* unsupported 6-cation-layer ZrO2 (-111) slab cleaved from the monoclinic P21/c phase, bare, doped with 1 Al for Zr and 1 F for O per 44 Å² cell, dopants in the middle layers: PBEsol on r2SCAN+rVV10 geometries (remark: not checked against measurements) Al solution energy with corundum Al2O3 and HF as sources and monoclinic ZrO2 and H2O as sinks 0.508 eV per Al, abs. change in face-to-face E_vac offset (doped vs. undoped) 0.03 eV